Computed values

| Crystal | Space group | System | Functional | Change in net magnetic moment [μ_B] |
|---|---|---|---|---|
| SrTiGeO5 | P2_1/c, No. 14 | V_Ti^{0} defect, Ti-rich | DFT (r2SCAN) | 0.0 |
| Ca2Ti3O8 | C2/m, No. 12 | V_Ca^{0} defect, Ca-rich | DFT (r2SCAN) | 0.0 |
| Ba2CaMoO6 | Fm-3m | neutral Ba vacancy, Ba-rich | DFT (r2SCAN) | 0.0 |
| TiGeTe6 | C2/m, No. 12 | V_Ge^{0} defect, Ge-rich | r2SCAN+rVV10 | 0.0 |